Calculated properties

| compound | system | method | Wiberg bond index of the Si–O bond to the leaving group | net atomic charge of the silicon centre from intrinsic atomic orbitals [e] | q<sub>IAO</sub>(leaving O) [e] |
|---|---|---|---|---|---|
| first intermediate for Si-O bond breaking with aqueous HF<sub>2</sub>⁻ as the etching species (SiO<sub>2</sub> represented by the Si(OH)F<sub>2</sub>-OSi(OH)<sub>3</sub> cluster) | 3 further explicit waters, etchant at 1 mol/L, associative path; at this point: adduct | ωB97M-V/SMD//B3LYP-D4 | 0.68 | 2.00 | -1.03 |
| third intermediate in the aqueous cleavage of the Si-O bond of SiF3-OSi(OH)3 (a cluster model of SiO2) by H3PO4 | 3 further explicit waters, etchant at 1 mol/L, associative path; at this point: adduct | ωB97M-V/SMD//B3LYP-D4 | 0.40 | 1.97 | -0.88 |
| TS2 (aqueous Si–O cleavage by HF<sub>2</sub>⁻, Si(OH)<sub>3</sub>-OSi(OH)<sub>3</sub> cluster model of SiO<sub>2</sub>) | 3 further explicit waters, etchant at 1 mol/L, associative path; at this point: H transfer | ωB97M-V/SMD//B3LYP-D4 | 0.40 | 1.92 | -0.91 |
| fifth transition state in the aqueous cleavage of the Si-O bond of SiF3-OAs(OH)2 (a cluster model of arsenic-doped oxide) by OH⁻ | 3 further explicit waters, etchant at 1 mol/L, associative path; at this point: Si-O breaks and H transfer | ωB97M-V/SMD//B3LYP-D4 | 0.38 | 1.94 | -0.77 |